Simulation summary

boron nitride (BN) (space group #216), Vac_N-S_N associate, charge +1, spin 1/2, about Cs symmetry, nucleus: S with 4 B at 1.79 to 1.87 Å, part of the defect, 2.95 Å from the atom with the most spin / DFT-HSE06 (remark: a lower, rearranged state exists; the isotropic part lacks core polarization) / smallest-magnitude principal component of A(³³S): 6.60 MHz / ³³S principal hyperfine coupling constant of intermediate magnitude: 6.96 MHz / ³³S A-tensor eigenvalue with the largest absolute value: 13.1 MHz